First-principles data

Within r2SCAN+rVV10, C$_{32}$H$_{26}$N$_2$O$_{12}$ in P$\bar{1}$, No. 2 is found to have an E_above_hull of 208 meV atom⁻¹, an E$_{coh}$ of 5.23 eV atom⁻¹ and a crystal density of 1.61 g/cm^3.